DFT results

Compound & System & Functional & Remark & Result \\
\hline
native oxide of Co metal (wurtzite CoO(0001) model, 5.7 bridging OH groups per nm²) & reaction [C2H3O2]* + HfCl4 → Cl* + [C2H3O2]HfCl3* at a full inhibitor layer of acetic acid (bound by AcOH + OH* → C2H3O2* + H2O; 5.7 per nm²), lateral cell area 1.40 nm², under 10 Pa of gas & transition-state theory on rev-vdW-DF2//r²SCAN+rVV10 & not checked against measurements; a higher saddle may lie on the way; an unconfirmed saddle; in the adsorbed product the ligand only bridges to the surface; the product can fall back, so it assumes a further step that takes 1 s; this method nearly closes the oxide's gap; with estimated vibrations & log10(r_net / s⁻¹) per site at 150 °C, competing reactions neglected -2.7; log10(r_net / s⁻¹) per site at 250 °C, competing reactions neglected -2.7; log10(r_net / s⁻¹) per site at 350 °C, competing reactions neglected -4.1 \\
bare TiN(100) & reaction [C4H9S]* + Ru(dmbd)(CO)3 → [C4H9S]Ru(dmbd)(CO)2* + CO (Ru(dmbd)(CO)3 = tricarbonyl(2,3-dimethylbutadiene)ruthenium) at a full inhibitor layer of butanethiol (bound by BuSH → C4H9S* + ½ H2; 5.6 per nm²), less one molecule per cell,, 1.78 nm² cell, gas at 10 Pa & transition-state theory on optB88-vdW//r²SCAN+rVV10 & not checked against measurements; a spectator ligand has slipped on or left its metal; from a constrained structure, not a true saddle; its electronic state is in doubt; the reference layer relaxed to a lower form; the separated products may be too high; with estimated vibrations & log10(r_net / s⁻¹) per site at 150 °C, competing reactions neglected -29.0; log10(r_net / s⁻¹) per site at 250 °C, competing reactions neglected -24.1; log10(r_net / s⁻¹) per site at 350 °C, competing reactions neglected -20.8 \\
bare tungsten(110) & reaction Ru(EtCp)2 → C14H17Ru* + H* (by C-H scission; Ru(EtCp)2 = bis(ethylcyclopentadienyl)ruthenium) at a full inhibitor layer of acetic acid (bound by AcOH → C2H3O2* + ½ H2; 7.4 per nm²), less one molecule per cell,, lateral cell area 1.48 nm², under 10 Pa of gas & transition-state theory on optB88-vdW//r²SCAN+rVV10 & not checked against measurements; assumes that the H is carried off; with estimated vibrations & log10(r_net / s⁻¹) per site at 150 °C, competing reactions neglected -14.9; log10(r_net / s⁻¹) per site at 250 °C, competing reactions neglected -12.4; log10(r_net / s⁻¹) per site at 350 °C, competing reactions neglected -10.7 \\
a-TiO2 slab with 4.1 surface OH per nm² & reaction Hf(NMe2)4 → Hf(NMe2)3* + NMe2* (Hf(NMe2)4 = tetrakis(dimethylamido)hafnium), lateral cell area 1.46 nm², under 10 Pa of gas & transition-state theory on optB88-vdW//r²SCAN+rVV10 & r2SCAN+rVV10 missed its lab check on sticking probabilities; one patch of a glass that a learned potential made; the product can fall back, so it assumes a further step that takes 1 s; with estimated vibrations & log10(r_net / s⁻¹) per site at 150 °C, competing reactions neglected -4.8; log10(r_net / s⁻¹) per site at 250 °C, competing reactions neglected -3.7; log10(r_net / s⁻¹) per site at 350 °C, competing reactions neglected -5.7; log10(r_net / s⁻¹) per site at 450 °C, competing reactions neglected -7.5 \\
amorphous SiO2 with 4.1 OH per nm² & reaction O-H* + AlMe2(OiPr) → O-AlMe2* + iPrOH (AlMe2(OiPr) = isopropoxodimethylaluminium) at a full inhibitor layer of bis(dimethylamino)dimethylsilane (bound by SiMe2(NMe2)2 + H* → SiC4H12N* + C2H7N; 2.1 per nm²), less one molecule per cell,, 1.45 nm² cell, gas at 10 Pa & transition-state theory on optB88-vdW//r²SCAN+rVV10 & not checked against measurements; one patch of a glass that a learned potential made; the reference layer relaxed to a lower form; the slab has a lower form; with estimated vibrations & log10(r_net / s⁻¹) per site at 150 °C, competing reactions neglected 1.6; log10(r_net / s⁻¹) per site at 250 °C, competing reactions neglected 4.0; log10(r_net / s⁻¹) per site at 350 °C, competing reactions neglected 4.1 \\
bare ruthenium(0001) & reaction toluidine → C7H8N* + H* (by N-H scission; toluidine = p-toluidine), lateral cell area 1.01 nm², under 10 Pa of gas & transition-state theory on r²SCAN+rVV10 & this method missed its lab check on sticking probabilities; assumes that the H is carried off; with estimated vibrations & log10(r_net / s⁻¹) per site at 150 °C, competing reactions neglected 3.9; log10(r_net / s⁻¹) per site at 250 °C, competing reactions neglected 4.3; log10(r_net / s⁻¹) per site at 350 °C, competing reactions neglected 4.3; log10(r_net / s⁻¹) per site at 450 °C, competing reactions neglected 4.3 \\
Si0.5Ge0.5(100), with OH on each dimer's Si and H on its Ge, on alternate sides of the row & reaction OH* + BuSH → SBu* + H2O (BuSH = butanethiol), lateral cell area 1.22 nm², under 10 Pa of gas & transition-state theory on HSE06-D3(BJ)//r²SCAN+rVV10 & r2SCAN+rVV10 missed its lab check on sticking probabilities; one random arrangement of the alloy; with estimated vibrations & log10(r_net / s⁻¹) per site at 150 °C, competing reactions neglected -9.8; log10(r_net / s⁻¹) per site at 250 °C, competing reactions neglected -8.2; log10(r_net / s⁻¹) per site at 350 °C, competing reactions neglected -7.1; log10(r_net / s⁻¹) per site at 450 °C, competing reactions neglected -6.3 \\
Si(100)-2×1 fully covered by H–Si–Si–NH2 dimers with the same orientation along the row & reaction NH2* + BuSH → SBu* + NH3 (BuSH = butanethiol), lateral cell area 1.18 nm², under 10 Pa of gas & transition-state theory on optB88-vdW//r²SCAN+rVV10 & r2SCAN+rVV10 missed its lab check on sticking probabilities & log10(r_net / s⁻¹) per site at 150 °C, competing reactions neglected -2.1; log10(r_net / s⁻¹) per site at 250 °C, competing reactions neglected -2.1; log10(r_net / s⁻¹) per site at 350 °C, competing reactions neglected -2.1; log10(r_net / s⁻¹) per site at 450 °C, competing reactions neglected -2.1 \\
amorphous Si3N4 with 4.3 NH2 and 4.3 NH per nm², carrying the product of N-H* + Ru(EtCp)(dmpd) → N-Ru(EtCp)* + Hdmpd & reaction Ru(EtCp)* + H2 → RuH(EtCp)* + H* (with that H on an atom that held the fragment), lateral cell area 1.16 nm², under 10 Pa of gas & transition-state theory on ωB97M-V//r²SCAN+rVV10 & not checked against measurements; a higher saddle may lie on the way; an unconfirmed saddle; from a constrained structure, not a true saddle; includes a rearrangement of the surface; its edge-sharing tetrahedra may be unusually reactive; one patch of a glass that a learned potential made; the precursor's own reaction is doubtful; the product can fall back, so it assumes a further step that takes 1 s; the reference surface relaxed to a lower form; the slab has a lower form & log10(r_net / s⁻¹) per site at 150 °C, competing reactions neglected -7.5; log10(r_net / s⁻¹) per site at 250 °C, competing reactions neglected -8.1; log10(r_net / s⁻¹) per site at 350 °C, competing reactions neglected -8.6; log10(r_net / s⁻¹) per site at 450 °C, competing reactions neglected -8.9 \\
amorphous MoO3 with an OH density of 4.1 nm⁻², as a model of native Mo oxide & reaction [C6H6N]* + HfCl4 → Cl* + [C6H6N]HfCl3 at a full inhibitor layer of aniline (bound by aniline + OH* → C6H6N* + H2O; 2.7 per nm²), less one molecule per cell,, lateral cell area 1.46 nm², under 10 Pa of gas & transition-state theory on HSE06-D3(BJ)//r²SCAN+rVV10 & not checked against measurements; a structure isn't fully relaxed; no saddle was found; one patch of a glass that a learned potential made; the products lie above the transition state; with estimated vibrations & log10(r_net / s⁻¹) per site at 150 °C, competing reactions neglected -8.2; log10(r_net / s⁻¹) per site at 250 °C, competing reactions neglected -5.2; log10(r_net / s⁻¹) per site at 350 °C, competing reactions neglected -3.5 \\
amorphous WO3 slab with a surface OH density of 4.1 per nm², modeling the native oxide on tungsten & reaction C4H9S* → C4H8 + S* + H* at a full inhibitor layer of butanethiol (bound by BuSH + OH* → C4H9S* + H2O; 4.1 per nm²), lateral cell area: 1.46 nm² & transition-state theory on rev-vdW-DF2//r²SCAN+rVV10 & r2SCAN+rVV10 missed its lab check on layers' densities and losses; one patch of a glass that a learned potential made; the loss may only thin the layer & log10(r_net / s⁻¹) per site at 150 °C, competing reactions neglected -5.6; log10(r_net / s⁻¹) per site at 250 °C, competing reactions neglected -2.1; log10(r_net / s⁻¹) per site at 350 °C, competing reactions neglected 0.3; log10(r_net / s⁻¹) per site at 450 °C, competing reactions neglected 2.0 \\
hydroxylated m-ZrO2(-111) surface (4.5 bridging OH/nm²) & reaction [C6H6N]* + MoCl5 → Cl* + [C6H6N]MoCl4 at a full inhibitor layer of aniline (bound by aniline + OH* → C6H6N* + H2O; 2.3 per nm²), less one molecule per cell,, lateral cell area 1.33 nm², under 10 Pa of gas & transition-state theory on r²SCAN+rVV10 & not checked against measurements; in the adsorbed product the ligand only bridges to the surface; no saddle was found; other bonds change too; the products lie above the transition state; with estimated vibrations & log10(r_net / s⁻¹) per site at 250 °C, competing reactions neglected -1.3; log10(r_net / s⁻¹) per site at 400 °C, competing reactions neglected 3.2; log10(r_net / s⁻¹) per site at 550 °C, competing reactions neglected 4.0 \\
bare cobalt(0001) & reaction [C4H9S]* + Ru(EtCp)2 → EtCp* + [C4H9S]Ru(EtCp) (Ru(EtCp)2 = bis(ethylcyclopentadienyl)ruthenium) at a full inhibitor layer of butanethiol (bound by BuSH → C4H9S* + ½ H2; 6.1 per nm²), lateral cell area 1.47 nm², under 10 Pa of gas & transition-state theory on r²SCAN+rVV10 & not checked against measurements; a structure isn't fully relaxed; a surface atom is drawn up, over an unknown barrier; an inhibitor lifts off the surface, over an unknown barrier; from a constrained structure, not a true saddle; the final products' energy is unknown; with estimated vibrations & log10(r_net / s⁻¹) per site at 150 °C, competing reactions neglected -78.2; log10(r_net / s⁻¹) per site at 250 °C, competing reactions neglected -63.5; log10(r_net / s⁻¹) per site at 350 °C, competing reactions neglected -53.5 \\
bare copper(111) & reaction Hf(NMe2)4 → C8H23HfN4* + H* (by C-H scission; Hf(NMe2)4 = tetrakis(dimethylamido)hafnium) at a full inhibitor layer of 1-hexyne (bound by BuCCH → C6H9* + ½ H2; 6.1 per nm²), less one molecule per cell,, lateral cell area 1.48 nm², under 10 Pa of gas & transition-state theory on r²SCAN+rVV10 & not checked against measurements; a surface atom is drawn up, over an unknown barrier; from a constrained structure, not a true saddle; the final products' energy is unknown; with estimated vibrations & log10(r_net / s⁻¹) per site at 150 °C, competing reactions neglected -41.9; log10(r_net / s⁻¹) per site at 250 °C, competing reactions neglected -35.0; log10(r_net / s⁻¹) per site at 350 °C, competing reactions neglected -30.2 \\
a-HfO2 slab with 6.7 surface OH per nm² & reaction O-H* + Ru(EtCp)(NC4H4) → O-Ru(EtCp)* + pyrrole (Ru(EtCp)(NC4H4) = (ethylcyclopentadienyl)(pyrrolyl)ruthenium), lateral cell area 1.19 nm², under 10 Pa of gas & transition-state theory on ωB97M-V//r²SCAN+rVV10 & r2SCAN+rVV10 missed its lab check on sticking probabilities; one patch of a glass that a learned potential made & log10(r_net / s⁻¹) per site at 150 °C, competing reactions neglected -12.3; log10(r_net / s⁻¹) per site at 250 °C, competing reactions neglected -7.0; log10(r_net / s⁻¹) per site at 350 °C, competing reactions neglected -3.7; log10(r_net / s⁻¹) per site at 450 °C, competing reactions neglected -2.7 \\
a-Ta2O5 slab with 4.7 surface OH per nm² & reaction O-H* + Ru(EtCp)2 → O-Ru(EtCp)* + EtCpH (Ru(EtCp)2 = bis(ethylcyclopentadienyl)ruthenium) at a full inhibitor layer of butylphosphonic acid (bound by BuPO3H2 + OH* → PC4H10O3* + H2O; 4.7 per nm²), less one molecule per cell,, lateral cell area 1.27 nm², under 10 Pa of gas & transition-state theory on ωB97M-V//r²SCAN+rVV10 & not checked against measurements; from a constrained structure, not a true saddle; one patch of a glass that a learned potential made; the reference layer relaxed to a lower form; the separated products may be too high; the slab has a lower form; with estimated vibrations & log10(r_net / s⁻¹) per site at 150 °C, competing reactions neglected -27.9; log10(r_net / s⁻¹) per site at 250 °C, competing reactions neglected -23.1; log10(r_net / s⁻¹) per site at 350 °C, competing reactions neglected -19.7 \\
a-Al2O3 slab with 7.2 surface OH per nm² & reaction [C2H3O2]* + WCl5 → Cl* + [C2H3O2]WCl4* at a full inhibitor layer of acetic acid (bound by AcOH + OH* → C2H3O2* + H2O; 5.4 per nm²), lateral cell area 1.11 nm², under 10 Pa of gas & transition-state theory on r²SCAN+rVV10 & not checked against measurements; from a constrained structure, not a true saddle; one patch of a glass that a learned potential made; other bonds change too; the product can fall back, so it assumes a further step that takes 1 s; the reference layer relaxed to a lower form; the slab has a lower form; with estimated vibrations & log10(r_net / s⁻¹) per site at 250 °C, competing reactions neglected -12.0; log10(r_net / s⁻¹) per site at 400 °C, competing reactions neglected -12.2; log10(r_net / s⁻¹) per site at 550 °C, competing reactions neglected -12.6 \\
clean p(2×2)-reconstructed Ge(100) surface with asymmetric dimers & reaction GeCl4 → GeCl3* + Cl*, lateral cell area 1.28 nm², under 10 Pa of gas & transition-state theory on HSE06-D3(BJ)//r²SCAN+rVV10 & r2SCAN+rVV10 missed its lab check on sticking probabilities; a lower path may exist & log10(r_net / s⁻¹) per site at 150 °C, competing reactions neglected 3.9; log10(r_net / s⁻¹) per site at 250 °C, competing reactions neglected 3.4; log10(r_net / s⁻¹) per site at 350 °C, competing reactions neglected 3.0; log10(r_net / s⁻¹) per site at 450 °C, competing reactions neglected 2.7 \\